Simulation summary

[MPB, on r2SCAN with the gap of HSE06] InGa2Al10Sb11As2 in C2: least pitch of two waveguides at 1310 nm = 905 nm